At the r²SCAN+U fit to orders, Monte Carlo level, monoclinic Mn3Co2F10 (No. 12) (transition: Curie) shows a TC from Jij fitted to energies of spin configurations of 52 K. According to r²SCAN+D3, triclinic NaSb4F13 (No. 1) has a mass density of 4.45 g/cc and a decomposition energy (negative if stable) of 40 meV per atom.